DFT results

1. SnSSe [P$\bar{3}$m1, No. 164]: DFT-LDA ΔE$_{f}$ -0.4 eV atom⁻¹